With ωB97M-V/SMD//B3LYP-D4, we obtain for In-O bond breaking by HCl(aq) in In2O3 modeled as an InF2(H2O)-OIn(OH)2(H2O) cluster (pathway with the new ligand coordinating to the metal first, 3 additional explicit waters, preformed etchant complex at 1 mol/L) (remark: this method missed its lab check; includes the metal's uptake of water; the metal may hold too few waters; forms with a further bridge, which can be much lower, were left out) a ΔE_elec of TS1 (In-Cl formation) vs. separated reactants of -166.1 kJ/mol, an Eel(intermediate) − Eel(separated reactants) with the bond intact and a new non-H2O ligand on the metal of -200.3 kJ/mol, an electronic energy of the indium–oxygen bond cleavage transition state (TS2) referenced to the infinitely separated reactants of -161.0 kJ/mol and an electronic energy of the post-reactive complex measured from the reactants at infinite separation of -173.2 kJ/mol.